Simulation summary

Calculations on MgCdHg2Se4 (space group I-42m) (+0.8% uniaxial strain along [100]) with r2SCAN yield an energy relative to the unstrained cell of 0.138 meV/atom and a uniaxial stress, positive in tension of 0.195 GPa. With PET-OMAD-S (machine-learned potential), we obtain for Al2AsSb (space group P-4m2) (-2.4% biaxial strain in the (001) plane) an energy relative to the unstrained cell of 8.064 meV/atom and a mean in-plane stress, positive in tension of -2.121 GPa. Calculations on α-Ge3N4 (+1.2% uniaxial strain along [11-20]) with PBEsol yield an energy relative to the unstrained cell of 1.312 meV/atom and a uniaxial stress, positive in tension of 2.822 GPa. Calculations on Cu7Si (space group Fm-3m) (-0.5% uniaxial strain along [110]) with PET-OMAD-S (machine-learned potential) yield an energy relative to the unstrained cell of 0.127 meV/atom and a uniaxial stress, positive in tension of -0.708 GPa. With rev-vdW-DF2, we obtain for BaSr2CaTe4 (space group P2/m) (+1% biaxial strain in the (100) plane) an energy relative to the unstrained cell of 1.413 meV/atom and a mean in-plane stress, positive in tension of 0.598 GPa. With GFN1-xTB (tight binding), we obtain for Al5As4Sb (space group I-4m2) (-0.5% uniaxial strain along [001]) an energy relative to the unstrained cell of 0.080 meV/atom and a uniaxial stress, positive in tension of -0.225 GPa. Calculations on BaLuO6I (space group P312) (+3% biaxial strain in the (0001) plane, other dimensions held) with BLYP yield an energy relative to the unstrained cell of 21.20 meV/atom and a mean in-plane stress, positive in tension of 5.957 GPa. With rVV10, we obtain for Sn3GeSe4 (space group Pm) (-2.25% uniaxial strain along [010]) an energy relative to the unstrained cell of 1.875 meV/atom and a uniaxial stress, positive in tension of -0.944 GPa.